Computed values

| Crystal | Symmetry | System | Method | Remark | Result |
|---|---|---|---|---|---|
| YNiSi | I41md | Cu substituting for Ni, 1 in 10 | AM05 | - | density of states within about 0.4 eV of the Fermi energy 0.710 states/eV per atom |
| monoclinic Mo$_7$Ag | C2/m | neutral antisite molybdenum on the silver sublattice, 32-atom cell, Ag-rich | WC | doubtful: it includes the strain energy of another functional's geometry | formation energy E$_f$ -2.31 eV |
| Rb2NaAsF6 | Fm-3m | - | MS1 | - | calculated largest E$_g$ near the Fermi energy 4.875 eV; calculated HOMO-LUMO energy gap ΔE$_{HL}$ 4.875 eV |
| trigonal Cd$_5$HgS$_2$Te$_4$ | P3m1 | arsenic at the tellurium position (site 4 of 4), 1 in 12 | r²SCAN | doubtful | net spin magnetisation per cell 0.384 μ_B; maximum atom-resolved spin moment 0.038 μ_B |
| tetragonal Ni$_2$AuCu(100) | I-4m2 | 7.3 Å film | HSE | - | magnetic moment 0.48 μ_B/atom |
| Cs2ScCl5 | P4/mmm | Hf substituting for Sc, 1 in 4 | r²SCAN | - | substitution energy E$_{sub}$ 2.30 eV |
| trigonal CrFe$_3$Sb$_4$(10-10) | P-3m1 | 3.4 Å film | GGA-PBEsol | - | electron work function 4.65 eV |
| Th$_2$S$_2$SeH$_2$ | - | isolated sheet | PBEsol+SOC | - | conduction band minimum below the vacuum level 4.53 eV |